First-principles data

CH$_{3}$CH$_{2}$OH* → CH$_{3}$CH$_{2}$O* + H* on Ru(0001) already carrying 5.9 × 10¹⁴ Cl adatoms/cm², surface cell area 1.02 nm² / harmonic transition-state theory on rev-vdW-DF2 (remark: this method missed its lab check on clean surfaces' barriers) / log10 of the rate constant of the forward reaction in s⁻¹ at 200 °C: 4.9 / log10 of the rate constant of the forward reaction in s⁻¹ at 300 °C: 6.3 / log10 of the rate constant of the forward reaction in s⁻¹ at 400 °C: 7.3 / log10 of the reverse rate constant in s⁻¹ at 300 °C, per site at unit coverages: 6.2
theta-Al2O3 in C2/m, N on O's site next to a vacancy of O, charge 0, spin 1/2, on the O site with 3 Al at a mean 1.83 Å and the O site with 4 Al at a mean 1.93 Å, about Cs symmetry, nucleus: Al with 3 O at 1.75 to 1.78 Å, with the most spin / HSE06 hybrid DFT (remark: this charge is never the stable one; the isotropic part lacks core polarization) / ²⁷Al Fermi contact coupling A$_{iso}$: 593 MHz / axial part b of the aluminum-27 hyperfine interaction (A∥ = A$_{iso}$ + 2b): 32.9 MHz
magnesium and tungsten co-doped tetragonal-phase Hf$_{0.5}$Zr$_{0.5}$O$_{2}$ (P42/nmc), at 6.25% and 6.25% of cation sites, respectively, stress-free, Hf$_{14}$Zr$_{14}$Mg$_{2}$W$_{2}$O$_{64}$ SQS supercell, one configuration / r2SCAN+rVV10 (remark: not checked against measurements; the tetragonal cell is distorted, and is tetragonal only on average) / ε$_{∞}$ (mean): 4.88
amorphous InGaZnO4 of low density (5.24 g/cm³), O vacancy holding one H (charge 0; as H on metal; the missing O was bonded to 2 In, 1 Ga and 1 Zn; nearest metals Zn at 1.7 Å, Ga at 1.9 Å, In at 2.3 Å, In at 2.6 Å and In at 3.9 Å) / LAK on r2SCAN geometries (remark: not checked against measurements; a learned potential made the glass; this form is never the stable one in HSE06) / rms width of the whole ESR spectrum from In, Ga and H hyperfine coupling: 80.9 mT / residual In, Ga and H hyperfine-induced ESR width without the dominant nucleus (SD of the full spectrum about its centre): 46.6 mT / participation ratio (PR) of the spin density as a fraction of a roughly 170-atom cell: 0.046
a-In-Ga-O (cation ratio In:Ga = 1:5), O atom (bonded to 1 In and 2 Ga; 2.98 Å from the defect) at an O vacancy holding one H (charge +1; as H on metal; the missing O was bonded to 1 In and 2 Ga; nearest metals Ga at 1.6 Å, In at 2.3 Å, Ga at 2.7 Å, Ga at 2.9 Å and Ga at 3.2 Å) / HSE06 on r2SCAN geometries (remark: such values missed their lab check; a learned potential made the glass; includes a lasting rearrangement of the glass) / oxygen-17 quadrupolar coupling C_Q: 6.68 MHz
gas-phase addition MoO$_{2}$(acac)2 + HI → MoO(acac)2(OH)I, acac: acetylacetonate / PBE0-D3(BJ)//ωB97X-D3(BJ) (remark: not checked against measurements) / enthalpy of reaction at 298 K: 18.1 kJ/mol
Ge(100)-(2×1), with one H on each dimer atom, after adsorbing 4.7 HCl per nm², removal of one surface atom as GeCl2(g), 1.28 nm² cell / RPBE//r2SCAN+rVV10 (remark: not checked against measurements; a rebuilt layer, which a real surface needn't reach; an upper bound) / lowest removal energy found among the sites, with any ligands supplied by the surface: 0.14 eV
wurtzite ZnO in P6$_{3}$mc, Bi replacing Zn (Bi$_\text{Zn}$), total magnetization (μB): 1 for q = +2, 0 for q = +1 / HISS (remark: such barriers missed their lab check, and real ones can be far lower) / Marcus activation energy for electron capture by the defect in charge state +2: 1.00 eV / classical thermal barrier for hole capture from the 1D configuration-coordinate model, starting charge state +1: 0.00 eV / E$_{b}$ (Marcus), hole capture, q = +1: 0.00 eV
amorphous In-Ga-Zn-O (In:Ga:Zn = 3:1:1), 98 O atoms, defect-free, melt-quenched sample 6 / LAK on r2SCAN geometries (remark: such values missed their lab check; a learned potential made the glass) / average magnitude of the ¹⁷O quadrupole coupling constant C_Q over all O atoms: 3.13 MHz / mean absolute value of C_Q (e²qQ/h) for ¹⁷O at the 43 sites bound to 3 metal centres: 4.30 MHz / mean absolute value of C_Q (e²qQ/h) for ¹⁷O at the 55 sites bound to 4 metal centres: 2.22 MHz
amorphous In-Ga-Zn oxide (In:Ga:Zn = 1:3:2), metal with a share of the trapped electrons at an O vacancy holding one H (charge -1; with two electrons trapped on metals) / HSE06 on r2SCAN geometries (remark: such values missed their lab check; a learned potential made the glass; some sites may ionize in a larger cell; some sites include a lasting rearrangement of the glass; most sites are probably less stable than at charge +1) / mean absolute ⁶⁷Zn quadrupolar coupling constant C_Q over 11 sites where that atom is Zn: 24.7 MHz / minimum magnitude of the ⁶⁷Zn quadrupolar coupling constant C_Q over 11 sites where that atom is Zn: 13.1 MHz / largest absolute ⁶⁷Zn quadrupole coupling constant C_Q among 11 sites occupied by Zn: 45.9 MHz / SD (1σ) of abs(C_Q) for ⁶⁷Zn over 11 Zn sites: 13.5 MHz / mean absolute value of C_Q(Zn-67) over the 3 sites bonded to 2 O: 44.7 MHz / mean absolute value of C_Q(Zn-67) over the 8 sites bonded to 3 O: 17.2 MHz
W substituting for Cu at the (211) twin boundary in θ-CuAl$_{2}$, 0.74 nm² per solute atom / RPBE (remark: not checked against measurements; may depend strongly on the coverage) / ΔW$_{sep}$ per solute atom (Rice-Wang), as-cleaved solute site, negative for embrittlement: 0.33 eV
a-Ga-Zn-O (cation ratio Ga:Zn = 2:1), O atom (bonded to 1 Ga and 3 Zn; 3.90 Å from the defect) at interstitial H (charge -1; as a hydroxyl; nearest metals Ga at 2.2 Å, Ga at 2.2 Å, Zn at 2.4 Å, Ga at 2.9 Å and Ga at 3.1 Å) / r2SCAN meta-GGA (remark: not checked against measurements; a learned potential made the glass; metals trap two of the electrons; without the cell's charged background, about 0.2 eV higher per unit of positive charge; with the core hole its sign may differ) / initial-state oxygen 1s core-electron binding energy minus its mean value in the film without defects: 0.34 eV / ΔE$_{B}$(O 1s, initial state) with respect to the same site in the defect-free cell: 0.21 eV